Computed values

Compound	Symmetry	Case	Method	Work function [eV]
ErCoIn5	P4/mmm	(112) surface, no spin	r²SCAN	4.22